Simulation summary

formula  symmetry  theory  plasma frequency [eV]  rms Fermi velocity [×10⁵ m/s]  resistivity times mean free path [×10⁻¹⁶ Ω m²]  lowest plasma frequency [eV]  highest plasma frequency [eV]  resistivity times mean free path along best axis [×10⁻¹⁶ Ω m²]
Bi3Ca2  Immm  r2SCAN+rVV10  4.94  7.94  19.0  1.36  7.60  8.64